Calculations on the aqueous conversion of [Pt(SO4)2(H2O)2]²⁻ (square planar, singlet, ligand bound by 2 sulfuryl O) to [Pt(SO4)2]²⁻ (square planar, singlet, ligand bound by 4 sulfuryl O) (balanced by liquid water; ligand, in any protonation state: sulfate) with PBE0-D3(BJ)/SMD//B3LYP-D4 with no outer waters (remark: not checked against measurements) yield a standard Gibbs energy difference (products − reactants) at 25 °C of 9.7 kJ/mol. With ωB97M-V/SMD//B3LYP-D4 with no outer waters, we obtain for the aqueous conversion of [Hg(C3H4N2)2(H2O)2]²⁺ (roughly seesaw, singlet, ligand bound by 2 ring N, protonated at ring N ×2) to [Hg(C3H4N2)2]²⁺ (linear, singlet, ligand bound by 2 ring N, protonated at ring N ×2) (balanced by liquid water; ligand, in any protonation state: imidazole) (remark: not checked against measurements) a standard Gibbs energy difference (products − reactants) at 25 °C of -3.1 kJ/mol. Calculations on the aqueous conversion of [Ce(HPO4)(H2PO4)(H2O)4] (pentagonal bipyramidal, doublet, ligand bound by 3 phosphoryl O, protonated at phosphoryl O ×3) to [Ce(HPO4)(H2PO4)(H2O)7] (capped square antiprismatic, doublet, ligand bound by 2 phosphoryl O, protonated at phosphoryl O ×3) (balanced by liquid water; ligand, in any protonation state: phosphate) with ωB97M-V/SMD//B3LYP-D4 with 12 explicit outer waters and a learned potential's vibrations (remark: not checked against measurements; unsure by about 10 kJ/mol) yield a standard Gibbs energy difference (products − reactants) at 25 °C of 13.0 kJ/mol. Calculations on the aqueous conversion of [Cu(C6H6NO6)(H2O)2]⁻ (octahedral, doublet, ligand bound by 1 amine N and 3 carboxyl O) to [Cu(C6H6NO6)(H2O)]⁻ (trigonal bipyramidal, doublet, ligand bound by 1 amine N and 3 carboxyl O) (balanced by liquid water; ligand, in any protonation state: nitrilotriacetate) with PBE0-D3(BJ)/SMD//B3LYP-D4 with no outer waters (remark: not checked against measurements) yield a standard Gibbs energy difference (products − reactants) at 25 °C of -9.3 kJ/mol. Calculations on the aqueous conversion of [Bi(C2H7O7P2)(H2O)7]²⁺ (dodecahedral, singlet, ligand bound by 1 phosphoryl O, protonated at alcohol O and phosphoryl O ×3) to [Bi(C2H7O7P2)(H2O)6]²⁺ (square antiprismatic, singlet, ligand bound by 2 phosphoryl O, protonated at alcohol O and phosphoryl O ×3) (balanced by liquid water; ligand, in any protonation state: 1-hydroxyethane-1,1-diphosphonate) with LC-ωPBE-D3(BJ)/SMD//B3LYP-D4 with no outer waters (remark: not checked against measurements) yield a standard Gibbs energy difference (products − reactants) at 25 °C of -12.8 kJ/mol. With PBE0-D3(BJ)/SMD//B3LYP-D4 with no outer waters, we obtain for the aqueous conversion of [TaO(C2H4NO2)2(OH)2]⁻ (pentagonal bipyramidal, singlet, ligand bound by 2 amine N and 2 carboxyl O) to [TaO(C2H4NO2)(C2H5NO2)(OH)3]⁻ (octahedral, singlet, ligand bound by 2 carboxyl O, protonated at amine N) (balanced by liquid water; ligand, in any protonation state: glycinate) (remark: not checked against measurements) a standard Gibbs energy difference (products − reactants) at 25 °C of 18.9 kJ/mol. Calculations on the aqueous conversion of [RuO2(C2H3O2)(OH)(H2O)] (trigonal bipyramidal, triplet, ligand bound by 1 carboxyl O) to [RuO2(C2H3O2)(OH)(H2O)] (trigonal bipyramidal, singlet, ligand bound by 1 carboxyl O) (ligand, in any protonation state: acetate) with r²SCAN-D4/SMD//B3LYP-D4 with no outer waters (remark: not checked against measurements) yield a standard Gibbs energy difference (products − reactants) at 25 °C of -2.3 kJ/mol. Calculations on the aqueous conversion of [Hf(C6H4O2)(H2O)6]²⁺ (dodecahedral, singlet, ligand bound by 2 phenolic O) to [Hf(C6H4O2)(H2O)5]²⁺ (capped trigonal prismatic, singlet, ligand bound by 2 phenolic O) (balanced by liquid water; ligand, in any protonation state: catecholate) with PBE0-D3(BJ)/SMD//B3LYP-D4 with no outer waters (remark: not checked against measurements) yield a standard Gibbs energy difference (products − reactants) at 25 °C of -4.4 kJ/mol. Calculations on the aqueous conversion of [RuO(C3H2O4)(H2O)3] (octahedral, triplet, ligand bound by 2 carboxyl O) to [Ru(C3H2O4)(OH)2(H2O)2] (octahedral, singlet, ligand bound by 2 carboxyl O) (balanced by liquid water; ligand, in any protonation state: malonate) with ωB97M-V/SMD//B3LYP-D4 with no outer waters (remark: not checked against measurements) yield a standard Gibbs energy difference (products − reactants) at 25 °C of 23.0 kJ/mol. With r²SCAN-D4/SMD//B3LYP-D4 with no outer waters, we obtain for the aqueous conversion of [WO2(C2H4O2)(OH)(H2O)]⁻ (distorted octahedral, singlet, ligand bound by 2 alcohol O) to [WO2(C2H4O2)(OH)]⁻ (trigonal bipyramidal, singlet, ligand bound by 2 alcohol O) (balanced by liquid water; ligand, in any protonation state: ethylene glycol) (remark: not checked against measurements) a standard Gibbs energy difference (products − reactants) at 25 °C of -8.9 kJ/mol. Calculations on the aqueous conversion of [Ca(C4H4O6)(OH)(H2O)5]⁻ (pentagonal bipyramidal, singlet, ligand bound by 1 carboxyl O, protonated at alcohol O ×2) to [Ca(C4H4O6)(OH)(H2O)4]⁻ (capped trigonal prismatic, singlet, ligand bound by 2 carboxyl O, protonated at alcohol O ×2) (balanced by liquid water; ligand, in any protonation state: L-tartrate) with ωB97M-V/SMD//B3LYP-D4 with 12 explicit outer waters and a learned potential's vibrations (remark: not checked against measurements; unsure by about 10 kJ/mol) yield a standard Gibbs energy difference (products − reactants) at 25 °C of 23.0 kJ/mol. With ωB97M-V/SMD//B3LYP-D4 with 12 explicit outer waters and a learned potential's vibrations, we obtain for the aqueous conversion of [Ti(C6H6O7)(OH)(H2O)2]⁺ (octahedral, singlet, ligand bound by 1 alcohol O and 2 carboxyl O, protonated at carboxyl O ×2) to [Ti(C6H7O7)(OH)2(H2O)2]⁺ (octahedral, singlet, ligand bound by 1 alcohol OH and 1 carboxyl O, protonated at carboxyl O ×2 and coordinated alcohol O) (balanced by liquid water; ligand, in any protonation state: citrate) (remark: not checked against measurements; unsure by about 10 kJ/mol) a standard Gibbs energy difference (products − reactants) at 25 °C of 34.0 kJ/mol. Calculations on the aqueous conversion of [TeO(C2H5NO2)(OH)2] (seesaw, singlet, ligand bound by 1 carboxyl O, protonated at amine N) to [TeO(C2H4NO2)(OH)] (seesaw, singlet, ligand bound by 1 amine N and 1 carboxyl O) (balanced by liquid water; ligand, in any protonation state: glycinate) with ωB97M-V/SMD//B3LYP-D4 with no outer waters (remark: not checked against measurements) yield a standard Gibbs energy difference (products − reactants) at 25 °C of 20.0 kJ/mol. With LC-ωPBE-D3(BJ)/SMD//B3LYP-D4 with no outer waters, we obtain for the aqueous conversion of [Ta(C9H6NO)(OH)4] (distorted octahedral, singlet, ligand bound by 1 phenolic O and 1 ring N) to [Ta(C9H7NO)(OH)5] (octahedral, singlet, ligand bound by 1 phenolic O, protonated at ring N) (balanced by liquid water; ligand, in any protonation state: 8-hydroxyquinolinate) (remark: not checked against measurements) a standard Gibbs energy difference (products − reactants) at 25 °C of 29.0 kJ/mol. Calculations on the aqueous conversion of [Cd(C3H2O4)(OH)(H2O)3]⁻ (distorted trigonal bipyramidal, singlet, ligand bound by 1 carboxyl O) to [Cd(C3H2O4)(OH)(H2O)]⁻ (tetrahedral, singlet, ligand bound by 2 carboxyl O) (balanced by liquid water; ligand, in any protonation state: malonate) with PBE0-D3(BJ)/SMD//B3LYP-D4 with no outer waters (remark: not checked against measurements) yield a standard Gibbs energy difference (products − reactants) at 25 °C of -17.5 kJ/mol.